Calculated properties

* HfZr2N3 in P-3m1: rev-vdW-DF2 N(E) within ~0.2 eV of EF 0.309 states/eV per atom